DFT results

compound  symmetry  theory  computed band gap [eV]
Sr2FeO3Br  P4/nmm, #129  r²SCAN+U+rVV10  2.86
K2B2S7  C2/c  r2SCAN  2.89
AgInSeS  I212121  r²SCAN+rVV10  0.61
MnCr(PO4)2  P21/m  r²SCAN+U  1.47